Within rev-vdW-DF2, 2H-molybdenum ditelluride (uniaxial strain ∥ [11-20]: +1%) is found to have an energy relative to the unstrained structure of 0.833 meV atom⁻¹ and a uniaxial stress σ (positive in tension) of 1.078 GPa.
Within r²SCAN+SOC, ordered Al1.5Ga0.5CO in Fmm2 (uniaxial strain ∥ [010]: -1.6%) is found to have an energy relative to the unstrained structure of 2.214 meV atom⁻¹ and a uniaxial stress σ (positive in tension) of -3.918 GPa.
CdLiNaO2 in C2/m (+2.25% biaxial strain parallel to (001), zero out-of-plane strain) was studied in MACE-MPA-0 (machine-learned potential), where its energy relative to the unstrained structure equals 6.451 meV atom⁻¹ and its ⟨σ∥⟩ (tension positive) equals 3.160 GPa.
Within r²SCAN+SOC, Pb3Sn3S2Se4 in C2 (+1% (010) biaxial strain) is found to have an energy relative to the unstrained structure of 1.579 meV atom⁻¹ and a ⟨σ∥⟩ (tension positive) of 0.890 GPa.
Within SevenNet-l3i5 (machine-learned potential), Mg2SiO4 in Cmc21 (-1.2% biaxial strain in the (001) plane) is found to have an energy relative to the unstrained structure of 2.706 meV atom⁻¹ and a ⟨σ∥⟩ (tension positive) of -4.109 GPa.
ZnSr2BaSi2O8 in P-3m1 (-2.25% (11-20) biaxial strain) was studied in TM, where its energy relative to the unstrained structure equals 11.69 meV atom⁻¹ and its ⟨σ∥⟩ (tension positive) equals -6.097 GPa.
Cu4PtNb in F-43m (+0.8% (110) biaxial strain) was studied in MACE-MPA-0 (machine-learned potential), where its energy relative to the unstrained structure equals 1.582 meV atom⁻¹ and its ⟨σ∥⟩ (tension positive) equals 2.389 GPa.
Cu2Ni in I4/mmm (-2.4% [110] uniaxial strain, lateral dimensions fixed) was studied in MEAM (force field), where its energy relative to the unstrained structure equals 4.341 meV atom⁻¹ and its uniaxial stress σ (positive in tension) equals -5.147 GPa.